Calculated properties

1. double perovskite MoNaCs2Cl6: hybrid DFT (HSE06) birefringence Δn (λ = 193 nm, HSE06 bands) 0.037, index of refraction at λ = 193 nm (HSE06) 1.86
2. Sc3CO2 (Immm): linear response in r²SCAN λ_ep 0.29
3. La3ZnRhS7 (P63), (20-21) surface: DFT (r2SCAN) surface energy σ 0.78 J/m^2
4. Zn5Cr (131) surface (Cmmm): DFT (r2SCAN) E_vac − E_F 4.49 eV
5. Ta2Se9 (P-1): derived from AMSET without the carriers' screening of phonons (r²SCAN's bands fitted to HSE06's, with spin-orbit coupling), and from the phonons' Boltzmann equation (r²SCAN+rVV10) peak dimensionless figure of merit for electron carriers at 300 K with the calculated phonon thermal conductivity κ_ph 0.13
6. Ba3In2O5F2 (I4/mmm): DFT (r2SCAN) crystallographic density D_x 6.29 g cm⁻³, formation energy with respect to competing phases 10 meV/atom, atomization energy per atom 5.03 eV per atom
7. YLuO3 (P63/mmc): AMSET (on r²SCAN's bands) photodiode electron mobility μ_n 51.6 cm²/(V s), hole mobility in the photodiode 6.7 cm²/(V s)
8. Pt5Cr (111) surface (Cmmm): DFT (r2SCAN) E_vac − E_F 4.92 eV
9. Cd3Zn2TeSe4 (Imm2): r²SCAN+rVV10 net magnetic moment μ 0.00 μB per atom
10. C49 TiSi2 (Cmcm), (101) surface: DFT (r2SCAN) surface energy σ 1.72 J/m^2
11. CuPt-ordered Ga0.5Al0.5As (R3m): evGW0 from r²SCAN smallest direct gap from eigenvalue self-consistent GW0 2.07 eV
12. double perovskite ReCaSr2O6 (11-1) surface: DFT (r2SCAN) surface energy σ 1.06 J/m^2
13. Cr2RaO6 (Cmcm), temperature: 300, mass of: Ra, mass: 137.3: Boltzmann equation in r²SCAN+U, with Ra's mass set to 137.3 mean relative phonon linewidth at 300 K (BTE, r2SCAN+U, one element's mass changed) 2.58 %, relative coherence contribution to the lattice thermal conductivity at 300 K (BTE, r2SCAN+U, mass of one element modified) 8.60 %, four-phonon scattering fraction for heat-carrying phonons at 300 K (BTE, r2SCAN+U, one element's mass changed) 13.7 %, κ-weighted median phonon MFP at 300 K with mass substitution on one element (Boltzmann transport, r2SCAN with Hubbard U) 4.9 nm
14. In2NiY (Cmcm): r²SCAN+rVV10, for the best-conducting or the mean polarisation (remark: above a zero of ε1 at 1.08 eV that is too damped to count) energy of the first plasmon for the polarisation of highest conductivity or averaged over polarisations 12.73 eV
15. ordered Ba1.5Ca0.5Si (Ibam): optB86b-vdW computed band gap E_g 0.00 eV
16. Cu6TaNbTe8 (P-4m2): DFT (r2SCAN) K_0 34 GPa
17. β-lanthanum scandium borate: G0W0@r²SCAN (with r²SCAN's spin-orbit coupling added) computed G0W0+SOC direct band gap 8.13 eV, computed G₀W₀+SOC gap difference E_g(direct) − E_g(fundamental) 0.32 eV
18. AlY2Te (Cmcm): hybrid DFT (HSE06) net magnetic moment μ 0.00 μB per atom
19. Ta2Ti3C4 (C2/m): the Boltzmann equation for a metal (r²SCAN, scaled by Ziman's formula, with PBEsol's spin-orbit correction) electron-phonon resistivity at 77 K in the Ziman approximation 3.23 uOhm cm
20. tetradymite-type Sb2Te2Se (R-3m): r²SCAN+rVV10 a-axis lattice thermal conductivity at 300 K (r2SCAN, phonon BTE) 2.54 W/(m·K), lattice thermal conductivity along the b axis at 300 K (BTE, r2SCAN) 2.54 W/(m·K), κ_ph ∥ c (300 K, BTE, r2SCAN) 0.68 W/(m·K), κ-weighted median phonon MFP (r2SCAN, BTE, 300 K) 21.0 nm, directionally averaged lattice thermal conductivity κ_l at 300 K for a monoisotopic composition (Peierls–Boltzmann equation, r2SCAN) 1.93 W/(m·K), 4-phonon to total scattering rate ratio for heat-carrying modes (phonon BTE, r2SCAN, 300 K) 9.0 %
21. YS (Pm-3m): DFT (r2SCAN) highest magnetic moment on any atom 0.37 μB, volume magnetization μ_0M 0.20 T, magnitude of the spin polarisation P at the Fermi energy 5 %, ferromagnetic stabilization energy relative to the lowest competing magnetic order 7 meV per magnetic atom
22. silver tellurite (Ag2TeO3) (P21/c), (100) slab: DFT (r2SCAN) E_vac − E_VBM 5.15 eV
23. ordered Mg0.5Cd0.5Se (P-4m2): Boltzmann equation in r²SCAN wave-like tunneling fraction of the lattice thermal conductivity at 300 K from the Boltzmann transport equation with r2SCAN 0.78 %, r2SCAN Boltzmann-transport lattice thermal conductivity anisotropy (highest/lowest direction) at 300 K 1.21, κ_lat along the lowest-conductivity axis (T = 300 K, BTE, r²SCAN) 6.66 W/(m·K), mean fractional phonon linewidth at T = 300 K from r²SCAN Boltzmann transport calculations 1.11 %, avg. lattice thermal conductivity (LTC) at 300 K with the r2SCAN meta-GGA 7.61 W/(m·K)
24. ZnErCsSe3 (Cmcm): HSEsol (remark: 4f moments left out) net magnetic moment μ 0.00 μB per atom